formula & symmetry & theory & L* (CIELAB colour) & redness (a*) & yellowness (b*) & C*ab \\
\hline
orthorhombic Ag4AuAl & Cmmm & r2SCAN & 92 & 0.00 & 15 & 15 \\
orthorhombic Sc2ZrP3 & Pnma & r2SCAN & 68 & -2 & -4 & 5 \\
Ba2ZnInN & P21/m & r2SCAN+rVV10 & 70 & -11 & 10 & 15 \\
rhombohedral PdAuBi6 & R-3 & r2SCAN+rVV10 & 89 & 0.00 & 1 & 1 \\